First-principles data

| crystal | case | method | remark | result |
|---|---|---|---|---|
| bare monoclinic HfO2(001) | ordered monolayer of the carboxylic acid C7H6O2 (R-COOH → RCOO* + H*, R = phenyl, H* on a surface anion), 2.53 molecules per nm², 2 per cell | r2SCAN+rVV10 on rev-vdW-DF2 geometries | this kind of calculation missed its lab check; such changes were mostly too negative; includes a rearrangement of the surface | ΔΦ (vacuum level shift, no band bending) -2.04 eV |
| bare Mo(110) | ordered monolayer of the phosphonic acid C8H19O3P (R-PO(OH)2 → RPO3* + H2, R = octyl), 4.77 molecules per nm², 1 per cell | rev-vdW-DF2 | this kind of calculation missed its lab check; such changes were mostly too negative | ΔΦ -1.32 eV |
| unmodified ruthenium (0001) | ordered monolayer of the alkyne C14H26 (R-C≡CH → RCC* + ½ H2, R = dodecyl), coverage 5.29 molecules nm⁻², 1 per surface cell | r2SCAN+rVV10 on rev-vdW-DF2 geometries | this kind of calculation missed its lab check; such changes were mostly too negative | ΔΦ -1.52 eV |
| TiO2(101) (anatase, clean surface) | ordered monolayer of the phosphonic acid C4H11O3P (R-PO(OH)2 → RPO3H* + H*, R = butyl, H* on a surface anion), coverage 2.58 molecules nm⁻², 1 per surface cell | optB88-vdW on rev-vdW-DF2 geometries | this kind of calculation missed its lab check; such changes were mostly too negative | ΔΦ (vacuum level shift, no band bending) -1.33 eV |
| 4H-SiC(0001), with one OH on each top Si atom | ordered monolayer of the silanetriol C8H20O3Si (O-H* + R-Si(OH)3 → O-Si(OH)2R* + H2O, R = octyl), 4.88 molecules per nm², 2 per cell | r2SCAN+rVV10 on rev-vdW-DF2 geometries | this kind of calculation missed its lab check; on the hexagonally stacked one of this polytype's two terraces; such changes were mostly too negative; the silanes aren't cross-linked | ΔΦ (vacuum level shift, no band bending) 0.35 eV |
| unmodified tantalum (110) | ordered monolayer of the carboxylic acid C19H38O2 (R-COOH → RCOO* + ½ H2, R = octadecyl), coverage 4.35 molecules nm⁻², 1 per surface cell | r2SCAN+rVV10 on rev-vdW-DF2 geometries | this kind of calculation missed its lab check; such changes were mostly too negative; a carboxylate has bent over, and binds through its carbon too | ΔΦ -1.78 eV |
| bare α-Al2O3(0001) | ordered monolayer of the phosphonic acid C10H6F17O3P (R-PO(OH)2 → RPO3H* + H*, R = 1H,1H,2H,2H-perfluorodecyl, H* on a surface anion), 2.04 molecules per nm², 2 per cell | rev-vdW-DF2 | this kind of calculation missed its lab check; such changes were mostly too negative; protons moved, so the layer isn't quite the equation's product; includes a rearrangement of the surface | ΔΦ (vacuum level shift, no band bending) 0.20 eV |
| unmodified copper (111) | ordered monolayer of the phosphonic acid C12H11O3P (R-PO(OH)2 → RPO3H* + ½ H2, R = biphenyl-4-yl), coverage 4.55 molecules nm⁻², 2 per surface cell | rev-vdW-DF2 | this kind of calculation missed its lab check; such changes were mostly too negative | ΔΦ -2.06 eV |
| bare Cu2O(111) | ordered monolayer of the sulfonic acid C10H5F17O3S (R-SO3H → RSO3* + H*, R = 1H,1H,2H,2H-perfluorodecyl, H* on a surface anion), 2.15 molecules per nm², 2 per cell | r2SCAN+rVV10 on rev-vdW-DF2 geometries | this kind of calculation missed its lab check; such changes were mostly too negative; a non-stoichiometric surface may be more stable; includes a rearrangement of the surface | ΔΦ (vacuum level shift, no band bending) -0.02 eV |
| bare W(110) | ordered monolayer of the phosphonic acid C18H39O3P (R-PO(OH)2 → RPO3* + H2, R = octadecyl), 3.54 molecules per nm², 1 per cell | rev-vdW-DF2 | this kind of calculation missed its lab check; such changes were mostly too negative | ΔΦ -1.61 eV |
| unmodified gold (111) | ordered monolayer of the phosphonic acid C10H6F17O3P (R-PO(OH)2 → RPO3H* + ½ H2, R = 1H,1H,2H,2H-perfluorodecyl), coverage 2.29 molecules nm⁻², 1 per surface cell | rev-vdW-DF2 | this kind of calculation missed its lab check; such changes were mostly too negative; without the herringbone reconstruction | ΔΦ 0.68 eV |
| unmodified platinum (111) | ordered monolayer of the thiol C18H38S (R-SH → RS* + ½ H2, R = octadecyl), coverage 4.28 molecules nm⁻², 2 per surface cell | BEEF-vdW on rev-vdW-DF2 geometries | this kind of calculation missed its lab check; such changes were mostly too negative | ΔΦ -2.09 eV |
| bare TiN(100) | ordered monolayer of the thiol C11H24S (R-SH → RS* + ½ H2, R = undecyl), 4.48 molecules per nm², 2 per cell | rev-vdW-DF2 | this kind of calculation missed its lab check; such changes were mostly too negative | ΔΦ 0.87 eV |
| bare rutile SnO2(110) | ordered monolayer of the thiol C8H18S (R-SH → RS* + H*, R = octyl, H* on a surface anion), coverage 3.11 molecules nm⁻², 2 per surface cell | r2SCAN+rVV10 on rev-vdW-DF2 geometries | this kind of calculation missed its lab check; sensitive to the slab's thickness; such changes were mostly too negative | ΔΦ (vacuum level shift, no band bending) -1.39 eV |
| unmodified cobalt (0001) | ordered monolayer of the amine C4H11N (R-NH2 → RNH2*, R = butyl), coverage 4.76 molecules nm⁻², 1 per surface cell | r2SCAN+rVV10 on rev-vdW-DF2 geometries | this kind of calculation missed its lab check; such changes were mostly too negative | ΔΦ -3.06 eV |
| unmodified ZrO2(-111) in the monoclinic phase | ordered monolayer of the sulfonic acid C18H38O3S (R-SO3H → RSO3* + H*, R = octadecyl, H* on a surface anion), coverage 2.25 molecules nm⁻², 1 per surface cell | optB88-vdW on rev-vdW-DF2 geometries | this kind of calculation missed its lab check; such changes were mostly too negative | ΔΦ (vacuum level shift, no band bending) -1.05 eV |
| unmodified WO3(001) in the monoclinic phase | ordered monolayer of the thiol C2H6S (R-SH → RS* + H*, R = ethyl, H* on a surface anion), coverage 3.69 molecules nm⁻², 2 per surface cell | rev-vdW-DF2 | this kind of calculation missed its lab check; such changes were mostly too negative; protons moved, so the layer isn't quite the equation's product | ΔΦ (vacuum level shift, no band bending) -1.95 eV |
| bare wurtzite ZnO(10-10) | ordered monolayer of the thiol C18H38S (R-SH → RS* + H*, R = octadecyl, H* on a surface anion), coverage 4.47 molecules nm⁻², 3 per surface cell | rev-vdW-DF2 | this kind of calculation missed its lab check; such changes were mostly too negative | ΔΦ (vacuum level shift, no band bending) -0.63 eV |
| (0001) face of beta-Si3N4 covered with 6.0 OH and 6.0 NH per nm² | ordered monolayer of the aminosilane C14H16F17NSi (O-H* + R-SiMe2(NMe2) → O-SiMe2R* + HNMe2, R = 1H,1H,2H,2H-perfluorodecyl), coverage 2 molecules nm⁻², 1 per surface cell | optB88-vdW on rev-vdW-DF2 geometries | this kind of calculation missed its lab check; such changes were mostly too negative | ΔΦ (vacuum level shift, no band bending) -0.12 eV |
| (101)-oriented α-cristobalite SiO2 with 4.9 × 10¹⁴ single ≡Si-OH groups per cm² | ordered monolayer of the silanetriol C11H26O4Si (O-H* + R-Si(OH)3 → O-Si(OH)2R* + H2O, R = 11-hydroxyundecyl), coverage 2.45 molecules nm⁻², 1 per surface cell | optB88-vdW on rev-vdW-DF2 geometries | this kind of calculation missed its lab check; such changes were mostly too negative; the silanes aren't cross-linked | ΔΦ (vacuum level shift, no band bending) -0.63 eV |
| unmodified silver (111) | ordered monolayer of the phosphonic acid C4H11O3P (R-PO(OH)2 → RPO3H* + ½ H2, R = butyl), coverage 3.97 molecules nm⁻², 2 per surface cell | rev-vdW-DF2 | this kind of calculation missed its lab check; such changes were mostly too negative | ΔΦ -0.60 eV |